First-principles data

1. Fr₄PoSe [P4/mmm, tetragonal]: HSE06 calculated band gap 1.82 eV
2. In₂LaSr [Pmmm, orthorhombic]: r²SCAN unscreened Drude plasma energy 3.61 eV, smallest principal value of unscreened ħω_p 2.77 eV, lowest plasmon energy 10.95 eV, plasmonic quality factor −ε1/ε2 at 633 nm 0.30, absorptance averaged over the solar spectrum in the opaque limit 40 %, T_lum (film thickness 10 nm) 27 %